Computed values

Task: estimate the vdW-DF2 result for InMe3 adsorbed on bare Ir(111) (coverage 0.98 per nm², reacted: split into InCH3 (on Ir) and 2 × CH3 (on Ir), 2 In-C bonds opened).
Answer: d_min(In_ads-Ir_surf) 2.73 angstrom